Calculated properties

Crystal, Space group, Case, Theory, Remark, Result
Si vacancy near the SiO₂/4H-SiC(0001) and (000-1) interfaces, -, "3.8 Å deep in 4H-SiC from interface 2, SiO₂ on the (0001̄) C face, 4-fold C-coordinated site", HSE06, one site in one model; the defect moves or rebonds away from this site; this method missed its lab check, Fermi level above the 4H-SiC VBM at which charge states +2 and +1 have equal formation energy 1.24 eV; E_C − E(+2/+1) for 4H-SiC 1.90 eV; thermodynamic charge-state transition energy (+2/+1) measured from the valence band top of amorphous SiO₂ 3.64 eV; energy from the +2/+1 transition level up to the amorphous SiO₂ CBM 3.83 eV; Fermi level above the 4H-SiC VBM at which charge states +1 and 0 have equal formation energy 1.98 eV; E_C − E(+1/0) for 4H-SiC 1.15 eV
Cu(111) (clean surface), -, "Ge atom (bonded to 3 Cu of the surface) of reacted GeH2 (split into Ge (on Cu) and 2 × H (on Cu)), surface concentration Γ = 1.14 nm⁻²", RPBE ΔSCF on r2SCAN+rVV10 geometries, not checked against measurements; a 3p hole stands in for the 3d one; other products may be lower, shift in Ge 3d5/2 core ionisation energy (binding energy plus adsorbate-free surface work function) relative to germanium attached to 2 H in GeH₂ gas -4.46 eV
am-InGaZnO₄, -, "O atom (bonded to 2 In and 2 Zn; 3.53 Å from the defect) at an O vacancy (charge 0; the missing O was bonded to 2 In, 1 Ga and 1 Zn; nearest metals In at 2.0 Å, In at 2.1 Å, Ga at 2.4 Å, Zn at 2.4 Å and In at 3.2 Å)", r²SCAN, not checked against measurements; a learned potential made the glass; with the core hole its sign may differ, initial-state O 1s core-level shift (CLS) from the mean O binding energy in the defect-free film 0.44 eV; initial-state chemical shift of the O 1s XPS binding energy from the same atom's defect-free value -0.16 eV
polar Pca2₁ ZrO₂ containing La on 12.5% of cation sites together with compensating O-site vacancies on 3.12% of O sites, -, "(111) epitaxial film, 0% biaxial strain, alloy modeled by one Zr₂₈La₄O₆₂ SQS", r2SCAN+rVV10, the polar phase is strongly distorted, density ρ 6.038 g cm⁻³; effective polar phonon frequency 263 1/cm
addition reaction WOF₄ + H₂O → W(OH)₂F₄ in the gas phase, -, -, ωB97M-V//ωB97X-D3(BJ) (ωB97X-V for some structures), not checked against measurements, "Δ‡H at 298 K (singlet PES, referenced to separated reactants) 66.7 kJ/mol"
Co(0001) (clean surface), -, "C atom (bonded to 2 F and C, and to Co of the surface; one of 2 alike) of intact adsorbed hexafluorobutadiene, surface concentration Γ = 1.19 nm⁻²", r2SCAN on r2SCAN+rVV10 geometries, -, "ground-state Bader charge of C 1.07 e; final-state partial charge on C from Bader analysis, including the charge of the core hole 0.17 e; ΔN_Bader of the adsorbate (core-hole state minus ground state, overestimates charge transfer) 0.92; spread of the C 1s initial-state shifts across like atoms (highest minus lowest) 0.24 eV"
monoclinic hafnium oxide, -, "pair made of hydrogen at an interstitial site and hafnium-site silicon, energetically preferred configuration in each charge state", r²SCAN, not checked against measurements, "minimum principal component of the elastic dipole tensor, charge state +1, Fermi level at the valence band maximum (positive for expansion) -3.5 eV; intermediate principal double-force moment of the defect (elastic dipole, positive = expansive), charge +1, Fermi level at the top of the valence band 6.3 eV; largest principal elastic dipole component, q = +1, Fermi level referenced to and set at the VBM (positive sign for lattice dilation) 12.3 eV"
reaction Ta((CH3)3CN)(N(CH3)2)2* → Ta((CH3)3CN)(N(CH3)2)* + N(CH3)2* on Al-terminated Al3Ta(110), -, -, rev-vdW-DF2, this method missed its lab check, activation energy (E_a) relative to the adsorbed reactant state 0.68 eV
Pca2₁ HfO₂ with Al on 6.25% and Ta on 6.25% of the cation sites, -, "(001) epitaxial film, -2% biaxial strain, alloy modeled by one Hf₂₈Al₂Ta₂O₆₄ SQS", LDA, not checked against measurements, calculated band-gap energy (counting any defect levels) 3.71 eV
a 2-atom Ta cluster on bare InP(110), -, "lowest form found, including any reaction with the surface", r2SCAN+rVV10, "this method missed its lab check; an atom lies within the surface; it reacts with the surface, and a lower structure may well be missing", "E_b/n relative to isolated adatoms (positive = attractive) 0.75 eV; per-atom energy with the bulk metal as zero 1.61 eV; per-atom atomisation energy of the adsorbed cluster into gas-phase atoms, leaving the clean slab 6.69 eV"
HfZrO4, P-1, "Er on Hf's site, an ordered alloy", DD-RSH-CAM, -, "r_min(Er–O), charge state q = +1 2.17 Å; distance of the Er atom from the lattice site, charge +1 0.18 Å; r_min(Er–O), charge state q = -1 2.18 Å; distance of the Er atom from the lattice site, charge -1 0.04 Å"
"Ru(0001)/O/Ru(0001) sandwich (hcp Ru, 45.6 O atoms per nm²)", -, "listed in order from bottom to top, close-packed rows aligned in plane", LDA + Landauer transport, the same calculation in r2SCAN missed its lab check on sharp joins of pure metals; an idealized interface; its magnetic state is unsure; a lower structure may exist, resistance-area product 3.01 fΩ m²; average probability of electron reflection 83.6 %; Landauer–Büttiker conductance per unit area 0.2780 ×10¹⁵ S/m²